DFT results

Crystal  Symmetry  Method  Result
ScZrRuIn  P4mm  PBEsol  stiffness matrix element C44 69.70 GPa; Poisson's ratio (Hill) 0.280; longitudinal wave velocity of the polycrystalline aggregate 5.048 km s⁻¹; shear sound speed (polycrystalline) 2.790 km s⁻¹; elastic Debye temperature θD 347.0 K
In₂Ga₂SSe₃  P3m1  SevenNet-0+D3(BJ) (machine-learned potential)  stiffness matrix element C44 7.30 GPa; Poisson's ratio (Hill) 0.311
Zr₄NiBi₂  I4/mcm  MACE-MPA-0 (machine-learned potential)  stiffness matrix element C44 32.82 GPa; Poisson's ratio (Hill) 0.286; longitudinal wave velocity of the polycrystalline aggregate 3.638 km s⁻¹; shear sound speed (polycrystalline) 1.990 km s⁻¹; elastic Debye temperature θD 231.6 K
InGaCrAlO₆  R3  SevenNet-l3i5 (machine-learned potential)  stiffness matrix element C44 86.10 GPa; highest Gamma-point phonon wavenumber of the calculated cell 646.8 1/cm; mixing energy relative to In₂CrAlO₆ and Ga₂CrAlO₆ in the R3 structure 17.68 meV/atom; Poisson's ratio (Hill) 0.297; longitudinal wave velocity of the polycrystalline aggregate 7.372 km s⁻¹; shear sound speed (polycrystalline) 3.962 km s⁻¹